Calculated properties

compound & symmetry & functional & average volume per atom [Å³/atom] \\
\hline
V$_{4}$Si$_{2}$N & Pbam, #55 & r2SCAN & 12.0 \\
Rb$_{2}$KTmF$_{6}$ & C2/m, #12 & r2SCAN & 19.3 \\
AgNp$_{4}$O$_{12}$ & P$\bar{1}$, #2 & r2SCAN & 16.4 \\
Nb$_{3}$V$_{3}$Ir$_{2}$ & R32, #155 & r2SCAN & 15.3 \\